Simulation summary

Ba$_{2}$ZrPbO$_{6}$ (No. 123) by DFT-PBEsol → ρ$_{calc}$ 7.359 g/cm3, mean nearest-neighbour distance 2.271 Å, cell parameter a 4.234 Å, c 8.424 Å, average Pb-site bond length (6 nearest neighbors) 2.129 Å
ordered Sc$_{0.5}$Al$_{0.5}$N (No. 166) by DFT-PBE → ρ$_{calc}$ 4.154 g/cm3, mean nearest-neighbour distance 2.128 Å, cell parameter a 3.057 Å, c 14.81 Å, average Al-site bond length (6 nearest neighbors) 2.101 Å
Sc$_{5}$SbSe$_{2}$Te$_{7}$ (No. 156) by r2SCAN+D3(BJ) → ρ$_{calc}$ 5.360 g/cm3, mean nearest-neighbour distance 2.844 Å, cell parameter a 4.073 Å, c 30.14 Å, average Sc-site bond length (6 nearest neighbors) 2.880 Å
La$_{2}$LuAlO$_{6}$ (No. 146) by DFT-PBE → ρ$_{calc}$ 6.741 g/cm3, mean nearest-neighbour distance 2.083 Å, cell parameter a 5.675 Å, c 15.26 Å, average La-site bond length (6 nearest neighbors) 2.463 Å